{"compound": "solid ruthenium 2,4-pentanedionate (Ru(C5H7O2)3)", "system": "disordered molecular crystal modeled as ordered, space group P21/c, 4 formula units in the primitive cell", "method": "rev-vdW-DF2", "mean Ru–O bond distance [Å]": 2.006, "shortest intermolecular O···H distance [Å]": 2.28, "shortest intermolecular C···H distance [Å]": 2.76, "nearest H–H distance between neighbouring molecules [Å]": 2.22, "shortest intermolecular Ru···C distance [Å]": 4.33}